DFT results

| compound | space group | case | theory | result |
|---|---|---|---|---|
| K2In2I5Br | P1 | - | PET-OMAD-S+D3(BJ) (machine-learned potential) | cell volume per atom 38.4 Å³ per atom |
| plattnerite (PbO2) | - | (110) surface, t_film = 7.1 Å | SevenNet-l3i5 (machine-learned potential) | surface energy γ 0.65 J/m² |